First-principles data

With HSE06, we obtain for an O atom (bonded to 1 Si at 1.61 Å and 2 Zr at 2.11 to 2.27 Å; 0.4 Å into the amorphous SiO2 from the SiO2/ZrO2 interface nearest the channel's lower face) in a stack of ZrO2/SiO2/Si(001) (remark: one small model of the interface) a ground-state O partial charge from intrinsic atomic orbitals of -0.86 e.

Calculations on an O atom (bonded to 2 Hf at 2.03 to 2.07 Å and 1 La at 2.27 Å; bonded to the added La; 2.0 Å into the monoclinic HfO2 from the interface) at an O vacancy with 2 La in place of 2 Hf beside it (charge -2; 1.0 Å into the monoclinic HfO2 from the interface) in a stack of monoclinic HfO2(001)/amorphous SiO2 stack with HSE06 (remark: one small model of the interface; includes a wider rearrangement of the stack) yield a ground-state O partial charge from intrinsic atomic orbitals of -0.72 e.

Calculations on an O atom (bonded to 2 Si at 1.60 to 1.66 Å with an angle of 158°; 3.2 Å from the defect's centre; 0.7 Å into the amorphous SiO2 from the interface) at a Si dangling bond (backed by three Si, a centre of the Pb family) (charge -1; 0.4 Å into the Si from the interface) in a stack of nitrided SiO2 on Si(110) with HSE06 (remark: one small model of the interface) yield a ground-state O partial charge from intrinsic atomic orbitals of -0.91 e.

Calculations on an O atom (bonded to 2 Si at 1.69 to 1.70 Å with an angle of 115°; 2.3 Å from the defect's centre; 2.1 Å into the amorphous Si3N4 from the interface) at a Si dangling bond (backed by three N) (charge 0; spin moment 1 μB; 2.3 Å into the amorphous Si3N4 from the interface) in a stack of SiO2 on Si3N4 (model 2) with HSE06 (remark: one small model of the interface) yield a ground-state O partial charge from intrinsic atomic orbitals of -0.90 e.

Calculations on an added O atom (bonded to 1 H at 0.99 Å, 1 Ga at 1.95 Å and 1 In at 2.25 Å; 4.9 Å into the In0.5Ga0.5As from the interface) at O on As's site with added H (charge 0; 4.4 Å into the In0.5Ga0.5As from the interface) in a stack of overlayer of Al2O3 on (001)-oriented In0.5Ga0.5As terminated by arsenic atoms with HSE06 (remark: one small model of the interface; the alloy is an ordered stand-in) yield a ground-state O partial charge from intrinsic atomic orbitals of -0.74 e.

With HSE06, we obtain for an O atom (bonded to 3 Al at 1.84 to 1.90 Å; 4.2 Å from the defect's centre; 5.3 Å into the amorphous Al2O3 from the interface at the N face (000-1) of GaN) at an O vacancy (charge +2; 4.8 Å into the amorphous Al2O3 from the interface at the Ga face (0001) of GaN) in a stack of Al2O3 on GaN(0001) (remark: one small model of the interface; the glass has partly ordered; includes a wider rearrangement of the stack) a ground-state O partial charge from intrinsic atomic orbitals of -0.87 e.

Calculations on an O atom (bonded to 1 Ga at 1.90 Å, 1 In at 2.13 Å and 1 Hf at 2.17 Å; 3.6 Å from the defect's centre; 1.9 Å into the amorphous In3GaZn2O8 from the interface) at N on O's site with added H (charge +2; 1.6 Å into the amorphous In3GaZn2O8 from the interface) in a stack of amorphous HfO2 on amorphous In3GaZn2O8 with HSE06 (remark: one small model of the interface; includes a wider rearrangement of the stack; a lower structure may be missing) yield a ground-state O partial charge from intrinsic atomic orbitals of -0.82 e.

With HSE06 on HSE06+D3(BJ) geometries, we obtain for an O atom (bonded to 2 Al at 1.68 to 1.72 Å with an angle of 119°; 3.1 Å from the defect's centre; 2.1 Å into the amorphous Al2O3 from the interface) at an O dangling bond (backed by two Al) with added H (charge 0; 1.7 Å into the amorphous Al2O3 from the interface) in a stack of 1L MoS2 covered by amorphous Al2O3 (remark: one small model of the interface; includes a wider rearrangement of the stack) a ground-state O partial charge from intrinsic atomic orbitals of -0.96 e.

Calculations on an O atom (bonded to 2 Si at 1.62 to 1.64 Å with an angle of 154°; 6.2 Å into the amorphous SiO2 from the interface) in a stack of non-crystalline SiO2 on the (-201) plane of beta-phase Ga2O3 with HSE06 (remark: one small model of the interface) yield a ground-state O partial charge from intrinsic atomic orbitals of -0.91 e.

Calculations on an O atom (bonded to 1 H at 0.96 Å and 1 Si at 1.61 Å with an angle of 120°; 3.3 Å into the amorphous SiO2 from the interface) in a stack of amorphous SiO2 on monolayer MoS2 with HSE06 on HSE06+D3(BJ) geometries (remark: one small model of the interface) yield a ground-state O partial charge from intrinsic atomic orbitals of -0.86 e.

Calculations on an O atom (bonded to 2 H at 0.96 to 1.01 Å and 1 Al at 1.91 Å; 0.9 Å into the amorphous Al2O3 from the interface) in a stack of amorphous Al2O3 on monolayer WSe2 with HSE06 on HSE06+D3(BJ) geometries (remark: one small model of the interface) yield a ground-state O partial charge from intrinsic atomic orbitals of -0.67 e.

With HSE06, we obtain for an O atom (bonded to 3 Al at 1.75 to 1.89 Å; 5.3 Å from the defect's centre; 3.4 Å into the amorphous Al2O3 from the interface at the Ga face (0001) of Al0.25Ga0.75N) at an O vacancy (charge +1; spin moment 1 μB; 4.8 Å into the amorphous Al2O3 from the interface at the Ga face (0001) of Al0.25Ga0.75N) in a stack of Al2O3/Al0.25Ga0.75N(0001) (remark: one small model of the interface; the glass has partly ordered; atoms move off their sites) a ground-state O partial charge from intrinsic atomic orbitals of -0.89 e.